Within r²SCAN+rVV10//rev-vdW-DF2, the reaction MoCp(CO)2(NO)* → Mo(CO)2(NO)* + (Cp)* on Mo(110) precovered with 4.6 H per nm² (1.75 nm² cell) (remark: the same calculation in rev-vdW-DF2 missed its lab check on clean surfaces' barriers; DFT didn't follow the whole path; the clean surface's value is doubtful) is found to have a TS energy shift, covered minus clean surface, gas-referenced of 0.07 eV.
Within rev-vdW-DF2, CH3CH(CH3)CH2C(CH3)CH3 adsorbed on the Ru(10-15) surface is found to have a Bader charge on the adsorbate (net) of -0.10 e, an adsorbate-induced work function change, one adsorbate per 1.35 nm² of -0.96 eV and a wavenumber of the stiffest harmonic adsorbate mode of 3024 cm^-1.
gaseous Mo(O)HCl⁻ (doublet, anion of: chlorohydridooxomolybdenum) was studied in PBE0-D3(BJ)//ωB97X-D3(BJ), where its electronic energy of the S = 3/2 state relative to the S = 1/2 state equals 0.05 eV.
Within r2SCAN, an In atom (bonded to 6 O; 3.99 Å from the defect) at an O vacancy (charge 0; the missing O was bonded to 3 In and 1 Zn; nearest metals In at 1.2 Å, Zn at 2.1 Å, In at 2.3 Å, In at 3.1 Å and In at 3.2 Å) in amorphous indium-zinc oxide (1:2 In:Zn) (remark: such values missed their lab check, which had only other elements; a learned potential made the glass; the structure isn't a minimum in HSE06) is found to have a ¹¹⁵In nuclear quadrupole coupling constant (C_Q) of -189 MHz and a quadrupolar asymmetry parameter η_Q of 0.60.
Within HSE06-D3(BJ)//r²SCAN+rVV10, the etch step *InF + HCl(g) → *InF-Cl + H (on 1 O) (HCl splitting its H-Cl bond) on fluorinated bixbyite In2O3(111), with 3.4 bridging F per nm² (at a site with one In that starts bonded to O at 2.15, O at 2.16, O at 2.20, O at 2.25, O at 2.27 and F at 2.28 Å, 1.78 nm² cell) is found to have a calculated E_gap (thin slab, incl. surface states, before reaction) of 2.70 eV, a slab valence band maximum (VBM) including surface states, relative to vacuum, before reaction of -7.98 eV and a slab LUMO energy vs. vacuum before the reaction step of -5.27 eV.
gaseous ZrCl3(NEtMe) (name: trichloro(ethylmethylamido)zirconium) was studied in ωB97M-V without VV10//ωB97X-D3(BJ), where its μ equals 3.87 D.
an adatom of Cl on free-standing monolayer MoSi2N4 was studied in rev-vdW-DF2 (remark: such values missed their lab check), where its (0/1+) thermodynamic transition level above the valence band edge equals -0.20 eV, its (0/1+) thermodynamic transition level below the conduction band edge equals 1.96 eV, its absolute (+1/0) transition level (vacuum level = 0) equals -5.78 eV, its (1−/0) thermodynamic transition level above the valence band edge equals 0.61 eV, its (1−/0) thermodynamic transition level below the conduction band edge equals 1.15 eV and its absolute (0/-1) transition level (vacuum level = 0) equals -4.97 eV.
(111) cleavage through a layer of interstitial O in Al (space group Fm-3m, #225) (3.63 O per nm² or 1 per 4 primitive cells of the plane, neutral cell, cut between atomic planes 2.30 Å apart) was studied in r2SCAN, where its traction at a rigid opening displacement of 0.25 Å equals 9.71 GPa, its traction at a rigid opening displacement of 0.36 Å equals 10.3 GPa, its traction at a rigid opening displacement of 0.45 Å equals 10.1 GPa, its traction at a rigid opening displacement of 0.65 Å equals 8.44 GPa, its traction at a rigid opening displacement of 0.9 Å equals 6.44 GPa and its traction at a rigid opening displacement of 1.4 Å equals 3.84 GPa.
Vacancy-assisted Al migration in MoC (space group P-6m2, #187) (on C's site, paired with a vacancy of C, rich limits set by the pure elements or spontaneous vacancies, ignoring other compounds) was studied in PBEsol on r²SCAN geometries (remark: the same calculation in r2SCAN missed its lab check; an upper bound; diffusion in real samples may be far faster), where its diffusion activation energy at the equilibrium vacancy concentration under Mo-rich conditions equals 3.57 eV and its diffusion activation energy at the equilibrium vacancy concentration under C-rich conditions equals 4.02 eV.
Within BEEF-vdW on rescaled rev-vdW-DF2 geometries, Ag substituting for one Ti atom at a depth of 1.3 Å in Al-terminated γ-TiAl(110) (indices of the four-atom cell) (remark: the same calculation in rev-vdW-DF2 missed its lab check on pure metals) is found to have an Ag-for-Ti substitution energy vs. solid silver and titanium of 0.74 eV and a segregation energy relative to the equivalent site 4.2 Å below the surface (negative if this site is favored) of -0.24 eV.
A primary Si recoil in SiGe (space group F-43m, #216) (bonded to 4 Ge, 144-atom cell at 0 K, kicked about 3° off [100], 53° from pointing at a bonded neighbour, on a line that passes 1.8 Å from the Ge atom 4.2 Å ahead, one trajectory after a recoil of 18.8 eV) was studied in r²SCAN molecular dynamics, where its potential energy relative to the perfect crystal at 3.99 fs equals 1.25 eV, its potential energy relative to the perfect crystal at 5.01 fs equals 1.88 eV, its potential energy relative to the perfect crystal at 8.22 fs equals 4.10 eV, its potential energy relative to the perfect crystal at 11.67 fs equals 5.97 eV, its potential energy relative to the perfect crystal at 16.65 fs equals 6.68 eV and its potential energy relative to the perfect crystal at 24.25 fs equals 6.09 eV.
Within ωB97M-V//r²SCAN+rVV10 with a CCSD(T) cluster correction, the etch step (*O)2SiF(OH) + HF(g) + HF(g) → (*O)SiF2(OH) + *OH + HF(g) (HF breaking the Si-O back bond, with a second HF as the proton's relay) on silanol-terminated alpha-quartz SiO2 (0001) surface, 9.7 OH nm⁻², all geminal (1.44 nm² cell) (remark: not checked against measurements) is found to have a combined adsorption energy of the two reactant molecules before reaction (negative = exothermic) of -0.98 eV, a reaction energy from the separated reactants to the separated products of -0.03 eV and an energy of the adsorbed product state with respect to the separated reactants of -0.48 eV.